Simulation summary

gas-phase dissociation Sc(vinyl)3⁺ (rearranged) → Sc(vinyl)2⁺ + C2H3; ωB97M-V//ωB97X-D3(BJ) (remark: not checked against measurements); ΔE_diss(0 K) 3.75 eV
clean monoclinic ZrO₂(001) surface, etch step *ZrF3 + HF(g) → *ZrF3-F + H (on 1 F) (HF splitting its H-F bond; once the site has reacted with 3 HF), cell area 1.07 nm²; r2SCAN+rVV10 (remark: not checked against measurements; the surface is metastable, as it has a lower form); activation energy Ea with respect to the adsorbed reactant state 0.63 eV; relative TS energy (separated reactants = 0) -0.04 eV